Computed values

crystal	symmetry	case	functional	remark	result
zinc-blende Si0.5Ge0.5	-	Mn-for-Si substitution (MnSi), ordered compound, not a random alloy, M_tot(q = +1) = 2 μB, M_tot(q = 0) = 3 μB	DD-r²SCAN	may be a broken-symmetry spin state; such values missed their lab check	E(q = +1, R_eq of q = 0) − E(q = +1, R_eq of q = +1) 0.07 eV; Huang–Rhys factor S for relaxation in charge state +1 from the geometry of charge state 0 4.4; effective phonon energy at charge +1, +1/0 configuration coordinate 16 meV; E(q = 0, R_eq of q = +1) − E(q = 0, R_eq of q = 0) 0.04 eV; Huang–Rhys factor S for relaxation in charge state 0 from the geometry of charge state +1 2.5; effective phonon energy at charge 0, +1/0 configuration coordinate 16 meV
monoclinic hafnia	P21/c	Se-for-O substitution (SeO), O site surrounded by 4 Hf atoms averaging 2.20 Å away, m_tot(q = +4) = 0 μB, m_tot(q = +3) = 1 μB, q = +3 not in its ground-state configuration	HSE06	it has rearranged away from the named sites; one charge is never the lowest (negative U); such values missed their lab check	E(q = +4, R_eq of q = +3) − E(q = +4, R_eq of q = +4) 2.15 eV; Huang–Rhys factor S for relaxation in charge state +4 from the geometry of charge state +3 52; effective phonon energy at charge +4, +4/+3 configuration coordinate 38 meV; E(q = +3, R_eq of q = +4) − E(q = +3, R_eq of q = +3) 1.99 eV; Huang–Rhys factor S for relaxation in charge state +3 from the geometry of charge state +4 68; effective phonon energy at charge +3, +4/+3 configuration coordinate 26 meV